First-principles data

gaseous TiCl4(NH3), name: amminetetrachlorotitanium
functional: binary-encounter-Bethe (BEB) theory on Hartree-Fock orbitals with an ωB97M-V threshold
remark: not checked against measurements; Hartree-Fock's electronic state may differ from DFT's
total EI cross section (12 eV): 0.277 Å²
total EI cross section (15 eV): 2.05 Å²
total EI cross section (20 eV): 6.42 Å²
total EI cross section (30 eV): 12.3 Å²
total EI cross section (50 eV): 17.1 Å²
total EI cross section (70 eV): 18.0 Å²

gaseous SiF(NCO), name: fluoro(isocyanato)silicon
functional: binary-encounter-Bethe (BEB) theory on Hartree-Fock orbitals with an ωB97M-V threshold
remark: not checked against measurements
total EI cross section (12 eV): 0.246 Å²
total EI cross section (15 eV): 0.838 Å²
total EI cross section (20 eV): 2.01 Å²
total EI cross section (30 eV): 4.36 Å²
total EI cross section (50 eV): 6.61 Å²
total EI cross section (70 eV): 7.36 Å²

gaseous GaCl2(NSi2H6), name: dichloro(disilylamido)gallium
functional: binary-encounter-Bethe (BEB) theory on Hartree-Fock orbitals with an ωB97M-V threshold
remark: not checked against measurements
total EI cross section (12 eV): 0.254 Å²
total EI cross section (15 eV): 1.88 Å²
total EI cross section (20 eV): 6.30 Å²
total EI cross section (30 eV): 12.4 Å²
total EI cross section (50 eV): 17.0 Å²
total EI cross section (70 eV): 17.8 Å²

gaseous GaO, name: gallium monoxide
functional: binary-encounter-Bethe (BEB) theory on Hartree-Fock orbitals with an ωB97M-V threshold
remark: not checked against measurements
total EI cross section (12 eV): 0.283 Å²
total EI cross section (15 eV): 0.742 Å²
total EI cross section (20 eV): 1.60 Å²
total EI cross section (30 eV): 2.73 Å²
total EI cross section (50 eV): 3.76 Å²
total EI cross section (70 eV): 4.07 Å²

gaseous BH3(NMe3), name: trihydrido(trimethylamine)boron
functional: binary-encounter-Bethe (BEB) theory on Hartree-Fock orbitals with an ωB97M-V threshold
remark: not checked against measurements
total EI cross section (12 eV): 0.554 Å²
total EI cross section (15 eV): 1.68 Å²
total EI cross section (20 eV): 4.51 Å²
total EI cross section (30 eV): 9.00 Å²
total EI cross section (50 eV): 12.7 Å²
total EI cross section (70 eV): 13.5 Å²

gaseous TaF4(SMe), name: tetrafluoro(methanethiolato)tantalum
functional: binary-encounter-Bethe (BEB) theory on Hartree-Fock orbitals with an ωB97M-V threshold
remark: not checked against measurements; Hartree-Fock's electronic state may differ from DFT's
total EI cross section (12 eV): 0.277 Å²
total EI cross section (15 eV): 1.01 Å²
total EI cross section (20 eV): 2.75 Å²
total EI cross section (30 eV): 6.76 Å²
total EI cross section (50 eV): 10.7 Å²
total EI cross section (70 eV): 12.1 Å²

gaseous Sb(CF3)Cl2, name: dichloro(trifluoromethyl)antimony
functional: binary-encounter-Bethe (BEB) theory on Hartree-Fock orbitals with an ωB97M-V threshold
remark: not checked against measurements
total EI cross section (12 eV): 0.213 Å²
total EI cross section (15 eV): 1.19 Å²
total EI cross section (20 eV): 3.76 Å²
total EI cross section (30 eV): 8.00 Å²
total EI cross section (50 eV): 12.0 Å²
total EI cross section (70 eV): 13.2 Å²

gaseous SiH3(OCH2CF3), name: (2,2,2-trifluoroethoxy)silane
functional: binary-encounter-Bethe (BEB) theory on Hartree-Fock orbitals with an ωB97M-V threshold
remark: not checked against measurements
total EI cross section (12 eV): 0.0803 Å²
total EI cross section (15 eV): 0.573 Å²
total EI cross section (20 eV): 2.12 Å²
total EI cross section (30 eV): 5.66 Å²
total EI cross section (50 eV): 9.37 Å²
total EI cross section (70 eV): 10.7 Å²